First-principles data

[GGA-PBEsol] hexagonal zinc telluride (space group P6422): theoretical smallest direct gap = 0.465 eV; vs experimental value: ZnTe (F-43m): band gap 2.2 eV (approximate)
[r²SCAN] monoclinic Cu2In2S3Te (space group C2): volume = 23.2 Å³/atom
[GFN1-xTB (tight binding)] monoclinic Ag2PbBr4 (space group C2/m), +0.75% isotropic strain within the (010) plane (remark: doubtful: it relaxed to a cell whose proportions differ from the given one's by over 8%): volume = 30.4 Å³/atom
[GGA-PBEsol] trigonal Hf3MnP4 (space group P3m1): volume = 15.9 Å³/atom